First-principles data

amorphous indium-zinc oxide (5:1 In:Zn), sample 7, generated by quenching, no defect introduced by r2SCAN ΔSCF (remark: such values missed their lab check; a learned potential made the glass) -> shift in the average binding-energy separation (O 1s minus In 3d) with respect to crystalline In2O3 -0.12 eV, shift in the average binding-energy separation (O 1s minus Zn 2p) with respect to crystalline ZnO -0.55 eV
amorphous In2O3 (a-In2O3), sample 5, generated by quenching, no defect introduced by r2SCAN ΔSCF (remark: such values missed their lab check; a learned potential made the glass) -> shift in the average binding-energy separation (O 1s minus In 3d) with respect to crystalline In2O3 -0.15 eV
amorphous indium-zinc oxide (1:1 In:Zn), sample 7, generated by quenching, no defect introduced by HSE06 ΔSCF on r2SCAN geometries (remark: such values missed their lab check; a learned potential made the glass) -> shift in the average binding-energy separation (O 1s minus In 3d) with respect to crystalline In2O3 -0.11 eV, shift in the average binding-energy separation (O 1s minus Zn 2p) with respect to crystalline ZnO -0.43 eV
amorphous indium-gallium oxide (1:2 In:Ga), sample 5, generated by quenching, no defect introduced by r2SCAN ΔSCF (remark: such values missed their lab check; a learned potential made the glass) -> shift in the average binding-energy separation (O 1s minus In 3d) with respect to crystalline In2O3 0.08 eV, change in the site-averaged binding-energy spacing ΔEB(O 1s − Ga 2p) on going from crystalline β-Ga2O3 to the sample -0.30 eV